r2SCAN+rVV10 with HSE06 band edges gives MoS2(0001) (R3m) contacted by CoSi2(111) (Fm-3m) (remark: this method failed a lab check: a barrier's change between two metals on one substrate) an electron barrier of 0.696 eV and a hole barrier of 0.715 eV.